- IrPt3Te8 [C2/m]: r2SCAN+rVV10 states at the Fermi level 0.18 per eV per atom
- Al2Ir2Sr [I4/mmm]: DFT (r2SCAN) states at the Fermi level 0.43 per eV per atom
- Nb2VRu9 [P4/mmm]: DFT (r2SCAN) states at the Fermi level 1.05 per eV per atom
- BiSn3Rh4 [Pm]: DFT (r2SCAN) states at the Fermi level 0.43 per eV per atom
- Al2Co6Y3 [Im-3m]: DFT (r2SCAN) states at the Fermi level 0.82 per eV per atom
- Pd6PtAl [P4/mmm]: DFT (r2SCAN) states at the Fermi level 1.16 per eV per atom
- BiPb2Tl3Se6 [C2/m]: r2SCAN+rVV10 states at the Fermi level 0.46 per eV per atom
- alpha-Ga5Fe6: DFT (r2SCAN) states at the Fermi level 0.41 per eV per atom
- U2CeLi3S6 [C2/m]: DFT (r2SCAN) states at the Fermi level 0.12 per eV per atom
- ZnAg3 [P4/mmm]: DFT (r2SCAN) states at the Fermi level 0.27 per eV per atom
- NbIrAl2 [P4/mmm]: DFT (r2SCAN) states at the Fermi level 0.26 per eV per atom
- YNi4P2 [P42/mnm]: DFT (r2SCAN) states at the Fermi level 0.72 per eV per atom